formula  symmetry  system  functional  remark  result  expt.
intermetallic CoAl3  R-3m  -  EAM (force field)  doubtful: it relaxed to a cell whose proportions differ from the given one's by over 8%  lowest optical phonon at the zone centre (negative if imaginary) 98.16 cm⁻¹  -
As2GaIn3P2  Pmm2  -  GGA-PBEsol  -  lowest optical phonon at the zone centre (negative if imaginary) 51.53 cm⁻¹  -
iron sulfide (FeS)  P-62c  -  r²SCAN+rVV10  doubtful: it includes the strain energy of another functional's geometry  energy relative to the P63/mmc structure -65.19 meV/atom  -
AlAsGa2P2  P3m1  biaxially strained by -3.6% in the (0001) plane, cell otherwise fixed  GGA-PBE  -  mean electron effective mass 0.35 m_e  -
WTiCN  P-3m1  -1.5% biaxial strain in the (0001) plane  WC  doubtful: it includes the strain energy of another functional's geometry  energy relative to the unstrained cell 11.05 meV/atom  -
ordered CoGa0.5Al0.5  P4/mmm  biaxially strained by +2% in the (110) plane, cell otherwise fixed  GGA-PBE  without LO-TO splitting  highest zone-center phonon frequency 330 cm-1  -
AlAsBiIn  Pmm2  -  PBE+D3(BJ)  doubtful  shear modulus (Hill average) 23.89 GPa; Young's modulus (Hill average) 61.56 GPa; Poisson's ratio (Hill average) 0.288; longitudinal speed of sound in a polycrystal 3.702 km/s; transverse speed of sound in a polycrystal 2.018 km/s; elastic Debye temperature 215.4 K  -
ordered MgSe0.5Te0.5  R3m  -  PET-OMat-S (machine-learned potential)  -  shear modulus (Hill average) 13.15 GPa; Young's modulus (Hill average) 35.48 GPa; elastic constant C11 60.70 GPa; elastic constant C12 30.50 GPa; elastic constant C13 26.37 GPa; elastic constant C33 65.22 GPa  -
Pt5InAs  P4/mmm  -  MACE-MPA-0 (machine-learned potential)  -  volume 16.7 Å³/atom  -
mercury selenide (HgSe)  P3221  -  GGA-PBE  doubtful  calculated band gap 1.10 eV  HgSe (F-43m): band gap = 0.0 eV (zero-gap material)
ordered SnSe0.5Te0.5  P4mm  -  rev-vdW-DF2  -  density 6.748 g/cm³; mean distance to the nearest neighbour 3.056 Å; lattice constant a 4.254 Å; lattice constant c 6.037 Å; mean distance from the Sn site to its 8 nearest neighbours 3.199 Å  -
calcium indium silicide (CaIn2Si2)  P4mm  -  revTPSS  doubtful  density of states within about 0.2 eV of the Fermi level 0.136 states/eV per atom  -
Cu2SeTe  P-6m2  -  GGA-PBEsol  -  lowest optical phonon at the zone centre (negative if imaginary) 87.60 cm⁻¹  -
Ce3ZrO8  P4/mmm  started as P-4m2  PBE+U  -  volume 13.0 Å³/atom  -
zinc-blende GaSb  F-43m  -  GGA-PBEsol  -  density 5.580 g/cm³; mean distance to the nearest neighbour 2.645 Å; lattice constant a 6.108 Å; mean distance from the Sb site to its 4 nearest neighbours 2.645 Å  density = 5.6 g/cm³, a = 6.1 Å (300 K)
intermetallic NbMoPt6  P-6m2  +2% uniaxial strain parallel to [0001]  optB88-vdW  -  volume 16.0 Å³/atom  -
intermetallic Ag2Co7Sn3  P3m1  -  MACE-MPA-0 (machine-learned potential)  -  lowest optical phonon at the zone centre (negative if imaginary) 35.71 cm⁻¹  -
scandium gallium oxide (Sc3GaO6)  R3  biaxial ε∥ = -1.5%, (11-20) plane  r²SCAN  doubtful  mean electron effective mass 1.91 m_e  -
magnesium zinc telluride (MgZn2Te3)  Imm2  biaxially strained by +3% in the (001) plane, cell otherwise fixed  mBJ  -  hole mass (harmonic mean over directions) 0.394 m_e  -
Mo4Ag  I4/mmm  -  GGA-PBEsol  -  volume 15.8 Å³/atom  -
lanthanum lutetium aluminum oxide (LaLuAl2O6)  P4/mmm  -  GGA-PBE  doubtful  hole mass (harmonic mean over directions) 0.883 m_e  -
hafnium titanium vanadium oxide (HfTiV2O8)  Imm2  biaxially strained by +1.6% in the (001) plane, cell otherwise fixed  DFT-LDA  doubtful  shortest distance from V to its first shell of neighbours 1.843 Å  -
ordered Hf0.75Zr0.25O2  Amm2  lattice fixed to that of Hf3TiO8  DFT-LDA  -  calculated smallest direct gap 4.409 eV  -
cadmium chloride (CdCl2)  -  freestanding sheet  GGA-PBEsol  -  calculated band gap 3.99 eV  -
intermetallic TiNbRu2  P4/mmm  -2.25% axial strain along [110] at fixed cross-section  GGA-PBEsol  without LO-TO splitting  highest zone-center phonon frequency 307 cm-1  -
Cr2Li3O6Sb  C2/m  -  PBE+U  -  largest spin moment on one atom 3.710 μB  -
SnGe5Si2  P3m1  P3m1 order with 40% unlike pairs  GFN1-xTB (tight binding)  -  volume 24.5 Å³/atom  -
ordered In0.5Ga0.5Se  -  freestanding sheet  rSCAN  doubtful  ionization energy 6.15 eV  -
rhombohedral BiFeO3  R3c  biaxial ε∥ = +0.5%, (0001) plane  GGA-PBE  -  largest spin moment on one atom 3.706 μB; energy relative to the unstrained cell 0.445 meV/atom; mean in-plane stress, positive in tension 1.349 GPa  unstrained BiFeO3 (perovskite, R3c): ordered moment = 3.7 μB (for Fe, neutron diffraction)
intermetallic TiNi3  Pm-3m  lattice fixed to that of TiPt3  EAM (force field)  -  bulk modulus 66 GPa  -
NbO4P  Cmmm  -  GGA-PBEsol  -  volume 9.4 Å³/atom  -
defect chalcopyrite In2Se4Zn  -  -  GGA-PBE  -  hole mass (harmonic mean over directions) 0.258 m_e  -